Simulation summary

With HSE06 on r2SCAN geometries, we obtain for 1.4×10²¹ cm⁻³ Se-doped GaAlAs$_{2}$ (P-4m2 host, As-site dopant fraction 6.25%) (chemically ordered alloy, periodic neutral impurities, r2SCAN lattice of the undoped host, spin-orbit coupling neglected) (remark: this method missed its lab check; the sampled k-points may miss some valleys) an optical band gap widening (undoped host, same electron concentration, jellium background) of 0.457 eV, an optical effective mass of the undoped host with the same number of electrons added in a jellium background of 0.354 m₀ and an intraband plasma frequency of the pure host at equal electron doping with a homogeneous neutralizing background of 2.31 eV. Calculations on Zn_i near the a-HfO$_{2}$/a-In$_{3}$GaZn$_{2}$O$_{8}$ interface (3.9 Å into the amorphous HfO2 from interface 2, bonded to 5 O at charge +2) with HISS (remark: one site in one model; shallow levels aren't counted) yield a stable charge state across the a-In$_{3}$GaZn$_{2}$O$_{8}$ band gap of 2 e. Calculations on Ag on the Zn site complexed with a S monovacancy ($\mathrm{Ag_{Zn}}$–$\mathrm{V_{S}}$) in sphalerite (zinc monosulfide) (charge +1, atom: S with 3 Zn at 2.28 to 2.31 Å and 1 Ag at 2.42 Å, 2.4 Å from the defect) with PBEsol ΔSCF on r2SCAN geometries (remark: such values missed their lab check, which had only other elements) yield a S 2p core-level shift relative to the perfect crystal of -0.02 eV. With rev-vdW-DF2, we obtain for the reaction SiI$_{2}$OC(CH$_{3}$)(CHC(CH$_{3}$)(O))* → acac* + SiI$_{2}$* on Ni/Si-terminated NiSi(010) (axes b < a < c) (acac: acetylacetonate) (remark: this method missed its lab check; the saddle has no imaginary mode on a rigid slab; the barrier may be too low, as DFT didn't follow the whole path) an activation energy from the adsorbed reactant of 0.86 eV. Calculations on Si-Si bond cleavage in SiH$_{2}$(SiH$_{3}$)-SiH$_{3}$ (a cluster model of silicon) by OH⁻ in aqueous solution (etchant 1 mol dm⁻³, 1 additional explicit solvent water, associative mechanism) with ωB97M-V/C-PCM//B3LYP-D4 (remark: this method missed its lab check; with so few waters the separated reactants lie too high, so the etchant seems too reactive) yield a free energy of the pre-reaction complex with respect to the isolated reactants at 25 °C of 31.0 kJ mol⁻¹, a Gibbs free energy of the first intermediate (adduct) relative to the separated reactants at 25 °C of -15.0 kJ mol⁻¹, a Gibbs free energy of TS2 (Si–Si bond cleavage) relative to the separated reactants at 25 °C of -5.8 kJ mol⁻¹, a Gibbs free energy of the second intermediate (bond cleaved, new group on the central atom) relative to the separated reactants at 25 °C of -17.4 kJ mol⁻¹, a ΔG(TS3, H transfer) vs. separated reactants at 25 °C of -15.0 kJ mol⁻¹ and a free energy of the product complex with respect to the isolated reactants at 25 °C of -89.5 kJ mol⁻¹. With r²SCAN, we obtain for N substituting for O near the SiO$_{2}$/GaN interfaces on both polar faces (6.0 Å into the amorphous SiO2 from interface 2, the N face, (000-1), of GaN against SiO2, at a site bonded to 2 Si, Fermi level at the VBM of GaN, against N2 molecules and O2 molecules) (remark: one site in one model; includes a wider rearrangement of the stack; not converged with the cell's size; not checked against measurements) a defect formation energy E$_{f}$ for q = +2 of 3.94 eV. With HSE06, we obtain for Cu on the Ga site complexed with a Li interstitial defect ($\mathrm{Cu_{Ga}}$–$\mathrm{Li_{i}}$) in zinc-blende gallium monoarsenide (lowest-energy structure taken separately for each charge) a lowest principal value of the force dipole tensor at defect charge q = 0 (positive when it dilates the crystal) of -3.4 eV, a middle principal value of the elastic dipole tensor P$_{ij}$ at q = 0 (positive = expands the crystal) of 2.7 eV and a P$_{1}$ in the 0 charge state (elastic dipole principal values ordered P$_{1}$ ≥ P$_{2}$ ≥ P$_{3}$, positive for dilatation of the crystal) of 2.8 eV. Calculations on the ligand transfer F* + BCl3 → Cl* + BFCl2, which hands Cl to the added Zn atom (originally bonded to 5 F) on ZnF$_{2}$(110) with a single extra ZnF$_{2}$ formula unit (simulation cell with a 1.65 nm² cross-section parallel to the surface) with transition-state theory on HSE06-D3(BJ)//r2SCAN+rVV10 (remark: r2SCAN+rVV10 missed its lab check on barriers; the products lie above the transition state) yield a log10 of the kinetic constant in s⁻¹ for the adsorbed molecule passing over the barrier at 150 °C of 11.1, a log10 of the kinetic constant in s⁻¹ for the adsorbed molecule passing over the barrier at 250 °C of 11.5 and a log10 of the kinetic constant in s⁻¹ for the adsorbed molecule passing over the barrier at 350 °C of 11.8. With PBEsol ΔSCF on r2SCAN+rVV10 geometries, we obtain for a surface N atom (bonded to 2 Si, and to Zr of the adsorbate; 0.2 Å below the adsorbate-free surface's top heavy atom; one of 3 alike) beside intact adsorbed Zr(NMe2)4 on bare β-Si3N4(0001) (coverage 0.67 per nm²) (remark: its lab check passed, but had no case like this; the surface is metastable, as it has a lower form; partly dissociated, with a bond stretched by over 18%) a N 1s BE (vs. E$_{vac}$ of the adsorbate-free surface, one-point calibration to experiment) of 402.15 eV and a XPS chemical shift of N 1s from the substrate component of -0.66 eV. Calculations on an unsupported 5-cation-layer slab model of the (111) surface of cubic fluorite CeO$_{2}$ (Fm-3m) (O-to-N exchange at 3:2, 1× per face per 51 Å² cell) with one-shot HSE06 on r2SCAN+rVV10 orbitals and geometries (remark: not checked against measurements) yield a surface formation energy (mean of both faces, relative to the crystal and free NH3 and H2O at 0 K) of 2.42 J/m², an energy relative to the bulk cubic (fluorite, Fm-3m) phase and free NH3 and H2O at 0 K of 771.6 meV per cation, a reaction energy per 3 O replaced by 2 N in the bare film, consuming NH$_{3}$ and releasing H$_{2}$O (negative if favorable) of 5.160 eV and a Δ(E$_{vac}$ − E$_{VBM}$) relative to the bare film (bulk VBM, mean of the two faces) of -0.96 eV. With r2SCAN molecular dynamics, we obtain for the recoil ejection of N from the surface of AlN(0001):OH(0.75 ML)+H$_{2}$O(0.25 ML) on top Al atoms (N atom 2.87 Å below the topmost atom, with 4 N-Al bonds to the surface, recoil along the outward surface normal, 1.00 nm² cell, 0 K) (remark: not checked against measurements; it passes close to another atom; from the kinematics of one elastic head-on hit from behind, so not a sputtering threshold) a He ion energy at which the maximum energy transfer equals the threshold recoil energy of 22.7 eV, a Ne ion energy at which the maximum energy transfer equals the threshold recoil energy of 16.2 eV, an Ar ion energy at which the maximum energy transfer equals the threshold recoil energy of 20.4 eV, a Kr ion energy at which the maximum energy transfer equals the threshold recoil energy of 31.9 eV, a Xe ion energy at which the maximum energy transfer equals the threshold recoil energy of 45.0 eV and a critical electron-beam energy for recoil ejection of 91.8 keV. Calculations on Cd migration by the vacancy mechanism in CoSi2 in Fm-3m (on Si's site, paired with a vacancy of Si) with optB86b-vdW on r2SCAN geometries (remark: not checked against measurements; a structure wasn't relaxed in its final electronic state; activation energies built on it missed their lab check) yield a 3D migration barrier of 1.54 eV and an E$_{saddle}$,max (solute hops) − E$_{min}$ (solute–vacancy pair) of 1.54 eV.